formula, system, method, remark, result
H-covered Si(001)-2×1, "reaction GaCl3(g) + H* → GaCl2* + HCl(g) (exchange with a surface group; the two bonds swap partners) at a surface Si atom, 2.36 nm² cell", ωB97M-V//r²SCAN+rVV10, not checked against measurements, "activation barrier (from the adsorbed state) 1.49 eV; transition-state energy (relative to the separated reactants) 0.82 eV; reverse barrier (from the adsorbed products) 1.00 eV; overall barrier (largest rise from any state to a later one, desorption included) 1.49 eV"
amorphous SiO2 with 4.1 OH per nm², "reaction O-H* + HfI4 → O-HfI3* + HI, 1.45 nm² cell", r²SCAN+rVV10, this method missed its lab check on barriers; one patch of a glass that a learned potential made; the adsorbed and transition states count from slightly different forms of the surface; the slab has a lower form, activation barrier (from the adsorbed state) 0.54 eV